{"compound": "orthorhombic TiNb", "space_group": "No. 74", "method": "PET-OMat-S (machine-learned potential)", "volume per atom [Å³/atom]": 17.7}
{"compound": "monoclinic CaLuCo2Ge2", "space_group": "No. 12", "method": "PET-OMat-S (machine-learned potential)", "volume per atom [Å³/atom]": 18.3}